First-principles data

[r²SCAN (on a learned potential's structures, which DFT didn't relax again where its forces were small, with any size correction from that potential's own relaxations)] CaFe3O5 [Cmcm], ion: Li, by: interstitial, directions: 1: migration energy E_m of Li_i along the easiest route = 1.951 eV
[r²SCAN+U (on a learned potential's structures, which DFT didn't relax again where its forces were small, with any size correction from that potential's own relaxations)] NiV2O6 (nickel metavanadate) [P-1], ion: Li, by: interstitial, directions: 1: migration energy E_m of Li_i along the easiest route = 1.193 eV
[r²SCAN (on a learned potential's structures, which DFT didn't relax again where its forces were small, with any size correction from that potential's own relaxations)] Y2ZrO5 [Cmcm], ion: Li, by: interstitial, directions: 1: migration energy E_m of Li_i along the easiest route = 0.671 eV